orthorhombic Sc4B3Bi (space group Cmme); r2SCAN; heat of formation: -0.69 eV/atom
hexagonal TiWS4 (space group P63/mmc); r2SCAN; heat of formation: -1.17 eV/atom